clean Ru(0001), tris(dimethylamino)silane adsorbed on a full inhibitor layer of aniline (bound by aniline → C6H6N* + ½ H2; 1.9 per nm²), less one molecule per cell,, 1.57 nm² cell, gas at 10 Pa; transition-state theory on optB88-vdW//r²SCAN+rVV10 (remark: not checked against measurements; with estimated vibrations); log10 of the equilibrium fractional coverage of the molecular (non-dissociated) precursor state at 250 °C, ignoring its reactions -4.8
amorphous Si3N4 with 4.3 NH2 and 4.3 NH per 100 Å² of surface, tetraisopropoxohafnium adsorbed on a full inhibitor layer of acetylacetone (enol) (bound by Hacac + NH2* → C5H7O2* + NH3; 3.4 per nm²), less one molecule per cell,, 1.16 nm² cell, gas at 10 Pa; transition-state theory on ωB97M-V//r²SCAN+rVV10 (remark: not checked against measurements; crowded by its periodic images; one patch of a glass that a learned potential made; the slab has a lower form; with estimated vibrations); log10 of the equilibrium fractional coverage of the molecular (non-dissociated) precursor state at 250 °C, ignoring its reactions -5.7
OH-terminated amorphous SiO2 (4.1 OH nm⁻²), isopropoxodimethylaluminium adsorbed on a full inhibitor layer of bis(dimethylamino)dimethylsilane (bound by SiMe2(NMe2)2 + H* → SiC4H12N* + C2H7N; 2.1 per nm²), less one molecule per cell,, 1.45 nm² cell, gas at 10 Pa; transition-state theory on optB88-vdW//r²SCAN+rVV10 (remark: not checked against measurements; one patch of a glass that a learned potential made; the reference layer relaxed to a lower form; the slab has a lower form; with estimated vibrations); log10 of the equilibrium fractional coverage of the molecular (non-dissociated) precursor state at 250 °C, ignoring its reactions -0.1
bare W(110), 3-hexyne adsorbed, 1.13 nm² cell, gas at 10 Pa; transition-state theory on rev-vdW-DF2//r²SCAN+rVV10 (remark: this method missed its lab check on desorption); log10 of the equilibrium fractional coverage of the molecular (non-dissociated) precursor state at 250 °C, ignoring its reactions 0.0
(2×1)-O/Mo(110) with 1/2 ML of O at 3-fold sites, tricarbonyl(2,3-dimethylbutadiene)ruthenium adsorbed, 1.12 nm² cell, gas at 10 Pa; transition-state theory on rev-vdW-DF2//r²SCAN+rVV10 (remark: not checked against measurements; includes a rearrangement of the surface); log10 of the equilibrium fractional coverage of the molecular (non-dissociated) precursor state at 250 °C, ignoring its reactions 0.0
OH-terminated amorphous Al2O3 (7.2 OH nm⁻²), MoO2Cl2 adsorbed on a full inhibitor layer of 1,3-diisopropylimidazol-2-ylidene (bound by IiPr → IiPr*; 0.9 per nm²), 1.11 nm² cell, gas at 10 Pa; transition-state theory on HSE06-D3(BJ)//r²SCAN+rVV10 (remark: not checked against measurements; one patch of a glass that a learned potential made; the slab has a lower form; with estimated vibrations); log10 of the equilibrium fractional coverage of the molecular (non-dissociated) precursor state at 400 °C, ignoring its reactions -0.1
OH-terminated amorphous HfO2 (6.7 OH nm⁻²), tetrakis(tert-butoxo)hafnium adsorbed on a full inhibitor layer of butylphosphonic acid (bound by BuPO3H2 + OH* → PC4H10O3* + H2O; 3.3 per nm²), 1.19 nm² cell, gas at 10 Pa; transition-state theory on rev-vdW-DF2//r²SCAN+rVV10 (remark: not checked against measurements; crowded by its periodic images; one patch of a glass that a learned potential made; with estimated vibrations); log10 of the equilibrium fractional coverage of the molecular (non-dissociated) precursor state at 250 °C, ignoring its reactions -9.4
bare Co(0001), bis(cyclopentadienyl)dihydridomolybdenum adsorbed, 0.84 nm² cell, gas at 10 Pa; transition-state theory on rev-vdW-DF2//r²SCAN+rVV10 (remark: this method missed its lab check on desorption; crowded by its periodic images; the adsorbed molecule has a nearly broken bond); log10 of the equilibrium fractional coverage of the molecular (non-dissociated) precursor state at 250 °C, ignoring its reactions 0.0
OH-terminated amorphous Ta2O5 (4.7 OH nm⁻²), MoCl5 adsorbed on a full inhibitor layer of (dimethylamino)trimethylsilane (bound by SiMe3(NMe2) + H* → SiC3H9* + C2H7N; 3.9 per nm²), 1.27 nm² cell, gas at 10 Pa; transition-state theory on optB88-vdW//r²SCAN+rVV10 (remark: not checked against measurements; one patch of a glass that a learned potential made; the slab has a lower form; with estimated vibrations); log10 of the equilibrium fractional coverage of the molecular (non-dissociated) precursor state at 400 °C, ignoring its reactions -8.2
clean Cu(111), H2O adsorbed on a full inhibitor layer of methanesulfonic acid (bound by MeSO3H → CH3SO3* + ½ H2; 5.4 per nm²), 1.48 nm² cell, gas at 10 Pa; transition-state theory on optB88-vdW//r²SCAN+rVV10 (remark: r2SCAN+rVV10 missed its lab check on layers' densities and losses; includes a rearrangement of the surface); log10 of the equilibrium fractional coverage of the molecular (non-dissociated) precursor state at 250 °C, ignoring its reactions -9.7
hydroxylated m-ZrO2(-111) slab carrying 4.5 bridging OH per nm², H2 adsorbed on a full inhibitor layer of aniline (bound by aniline + OH* → C6H6N* + H2O; 2.3 per nm²), 1.33 nm² cell, gas at 10 Pa; transition-state theory on HSE06-D3(BJ)//r²SCAN+rVV10 (remark: r2SCAN+rVV10 missed its lab check on layers' densities and losses); log10 of the equilibrium fractional coverage of the molecular (non-dissociated) precursor state at 250 °C, ignoring its reactions -7.6
Si(100) (2×1) reconstructed surface with every dimer atom capped by one H, pyridine adsorbed, 1.18 nm² cell, gas at 10 Pa; transition-state theory on HSE06-D3(BJ)//r²SCAN+rVV10 (remark: not checked against measurements); log10 of the equilibrium fractional coverage of the molecular (non-dissociated) precursor state at 250 °C, ignoring its reactions -9.1